Simulation summary

| crystal | space group | theory | result |
|---|---|---|---|
| CaCu | Pnma | r²SCAN | Cu 3d orbital occupancy per atom 9.9; occupied Cu 3d band centre relative to E$_{F}$ -3.03 eV |
| C32H36Br2N4 | P-1 | r²SCAN+rVV10 | C 2p orbital occupancy per atom 2.8; occupied C 2p band center relative to the valence band maximum -5.16 eV; H 1s orbital occupancy per atom 0.7; occupied H 1s band center relative to the valence band maximum -5.52 eV; N 2p orbital occupancy per atom 3.6; occupied N 2p band center relative to the valence band maximum -4.90 eV |
| Ba2SrMoO6 | P21/c | r²SCAN | Ba 5p orbital occupancy per atom 5.9; occupied Ba 5p band center relative to the valence band maximum -10.70 eV; Mo 4d orbital occupancy per atom 3.3; occupied Mo 4d band center relative to the valence band maximum -3.71 eV; O 2p orbital occupancy per atom 5.1; occupied O 2p band center relative to the valence band maximum -1.60 eV |
| Ga$_{5}$Sr$_{2}$Zn$_{3}$ | Ibam | r²SCAN | Zn 3d orbital occupancy per atom 9.9; occupied Zn 3d band centre relative to E$_{F}$ -7.52 eV; Ga 4s orbital occupancy per atom 1.3; occupied Ga 4s band centre relative to E$_{F}$ -6.27 eV; Ga 4p orbital occupancy per atom 2.8; occupied Ga 4p band centre relative to E$_{F}$ -2.78 eV |
| LaO$_{6}$SbTi | P312 | r²SCAN | La 5d orbital occupancy per atom 1.0; occupied La 5d band center relative to the valence band maximum -2.28 eV; La 4f orbital occupancy per atom 0.2; occupied La 4f band center relative to the valence band maximum -1.20 eV; Ti 3d orbital occupancy per atom 1.9; occupied Ti 3d band center relative to the valence band maximum -2.56 eV |
| MgO$_{6}$P$_{2}$ | C2/c | r²SCAN | P 3p orbital occupancy per atom 1.1; occupied P 3p band center relative to the valence band maximum -5.71 eV; O 2p orbital occupancy per atom 5.1; occupied O 2p band center relative to the valence band maximum -2.85 eV |
| BaAgZrF7 | Pnma | r²SCAN | F 2p orbital occupancy per atom 5.6; occupied F 2p band center relative to the valence band maximum -3.96 eV |
| AuCuPd$_{2}$ | P4/mmm | r²SCAN | Pd 4d orbital occupancy per atom 9.4; occupied Pd 4d band centre relative to E$_{F}$ -2.32 eV; Cu 3d orbital occupancy per atom 9.8; occupied Cu 3d band centre relative to E$_{F}$ -2.05 eV; Au 5d orbital occupancy per atom 9.7; occupied Au 5d band centre relative to E$_{F}$ -4.26 eV |